Formula	System	Method	Remark	Result
amorphous 3:2:1 indium-gallium-zinc oxide	O atom (bonded to 2 Ga and 1 Zn; 3.09 Å from the defect) at an O vacancy (charge +2; the missing O was bonded to 1 In and 2 Ga; nearest metals In at 1.9 Å, Ga at 2.2 Å, Ga at 2.7 Å, Ga at 3.4 Å and Ga at 3.5 Å)	DFT-r2SCAN	such values missed their lab check; a learned potential made the glass; includes a lasting rearrangement of the glass	¹⁷O quadrupolar coupling constant C_Q 5.06 MHz; quadrupole asymmetry parameter η 0.43
amorphous 5:1:3 indium-gallium-zinc oxide	O atom (of a hydroxyl; neighbours Zn at 2.02 Å (which has 4 O), Zn at 2.03 Å (4 O), Zn at 2.08 Å (4 O); H at 0.997 Å; 1.0 Å from the defect) at interstitial H (charge +1; as a hydroxyl; nearest metals Zn at 2.3 Å, Zn at 2.4 Å, Zn at 2.6 Å, In at 2.8 Å and Zn at 3.0 Å), spectral broadening 1 eV, measured ZnO peak used as the energy calibration standard	r2SCAN with a full core hole	not checked against measurements; a learned potential made the glass	O K-edge absorption intensity at the top of peak 1 of 2 (as a cross section) 1.05 Mb; peak absorption cross section at the oxygen K edge (2nd peak out of 2) 1.65 Mb
substrate-free ZrO₂ film with a thickness of 3 cation layers, cut parallel to the (100) plane of the polar Pca21 crystal	polar along c, both faces bare	r2SCAN+rVV10	the same calculation in HSE06 missed its lab check; it may have no barrier to the lower form; only metastable; the k-mesh can miss a band edge	ionisation energy I from bulk E_v at the face with higher E_vac 7.86 eV; ionization energy from the bulk VBM at the surface with the lower vacuum level 7.62 eV
aluminum nitride	defect pair of a S atom occupying a N lattice site and a Ge atom occupying an Al lattice site, charge -1, spin 1/2, about Cs symmetry, nucleus: N with 4 Al at 1.81 to 2.03 Å, 2.57 Å from the atom with the most spin	DFT-HSE06	-	¹⁴N isotropic hyperfine coupling constant 6.22 MHz; axial part b of the ¹⁴N hyperfine interaction (A∥ = a_iso + 2b) 1.52 MHz; C_Q(¹⁴N) -1.03 MHz; η 0.19; net spin within the atom's Voronoi cell 0.027 electrons; PAW-sphere s spin population of the atom 0.002 electrons